| Crystal | Case | Theory | Remark | Result |
|---|---|---|---|---|
| bare siloxane-terminated α-quartz SiO2(0001) | reaction H2 → H* + H* (dissociative adsorption), A_cell = 1.44 nm² | HSE06-D3(BJ)//r²SCAN+rVV10 | one edge is a state of the slab's back | calculated E_LUMO − E_HOMO of the thin slab before the step (surface states counted) 7.71 eV; highest occupied level of the slab relative to the vacuum level before the reaction -9.71 eV; lowest unoccupied orbital energy of the unreacted slab on the vacuum scale -2.00 eV |
| Si(110) with a monolayer of H (one on each outermost Si atom) | etch step (*Si)(*SiH)Si(OH)2 + H2O(g) → (*SiH)Si(OH)3 + *SiH (H2O breaking the Si-Si back bond; once the site has reacted with 1 H2O), A_cell = 1.25 nm² | HSE06-D3(BJ)//r²SCAN+rVV10 | its k-points omit Γ, so the gap may be too wide | calculated thin-slab energy gap before the reaction step, taking surface states into account 2.48 eV; highest occupied level of the slab relative to the vacuum level before reaction -5.43 eV; slab conduction band minimum (CBM) including surface states, relative to vacuum, before reaction -2.95 eV; calculated band gap of the thin slab with adsorbed products, including surface states 2.54 eV |